First-principles data

Task: estimate the LAK on r2SCAN geometries result for an In atom (neighbours O at 2.04, 2.13, 2.19, 2.20 and 2.24 Å; nearest metal Ga at 3.13 Å; 2.39 Å from the defect) at an O vacancy (charge +1; the missing O was bonded to 1 In, 1 Ga and 2 Zn; nearest metals Ga at 1.9 Å, Zn at 2.3 Å, In at 2.4 Å, Zn at 2.4 Å and In at 3.6 Å) in amorphous InGaZnO4 (a-InGaZnO4) (remark: not checked against measurements; a learned potential made the glass; it may ionize in a larger cell; the isotropic part lacks core polarization; this form is never the stable one in HSE06).
Answer: a_iso(¹¹⁵In) 119 MHz, smallest-magnitude eigenvalue of the In-115 hyperfine matrix 113 MHz, ¹¹⁵In A-tensor principal value (middle by absolute value) 114 MHz and largest-magnitude principal value of the ¹¹⁵In hyperfine tensor 132 MHz